At the MACE-MPA-0 (machine-learned potential) level, double perovskite strontium aluminum tantalate [Fm-3m, #225] (at 2 GPa) shows a volume of 12.0 Å³ per atom.